Calculated properties

Crystal; Space group; System; Functional; Remark; Result
monoclinic Se3Cl2; P2_1/c, #14; -; PBE+D3(BJ); doubtful; hole mass (harmonic mean over directions) 1.183 m_e
cotunnite (PbCl2); Pnma; +1.6% uniaxial strain along [100], other dimensions held; PBEsol; -; "energy relative to the unstrained cell 0.856 meV/atom; uniaxial stress, positive in tension 0.653 GPa"
tetragonal BaAu2PAs; I4mm, #107; -; PBEsol; -; volume 21.7 Å³ per atom
tetragonal Sr2TiRuO6; I4/m, #87; -; PBE; -; net moment 0.20 μB per atom